DFT results

Crystal  Case  Theory  Remark  Mean energy of the second-lowest minority-spin W d level in the conduction band (above the valence band edge) [eV]  Bottom of the second-lowest minority-spin W d level in the conduction band (above the valence band edge) [eV]  Top of the second-lowest minority-spin W d level in the conduction band (above the valence band edge) [eV]  Filling of the second-lowest minority-spin W d level in the conduction band [%]  Share on W of the second-lowest minority-spin W d level in the conduction band [%]
W-doped InGaZnO4 (R3m, 11.1% of Ga sites substituted, 1.4×10²¹ cm⁻³)  crystal with separate Ga and Zn layers, neutral dopants in a periodic supercell, undoped r2SCAN lattice parameters, C_s site symmetry, without SOC  LAK on r2SCAN geometries  not checked against measurements; another form is close in energy, and other methods may prefer it  5.06  4.96  5.25  0.0  64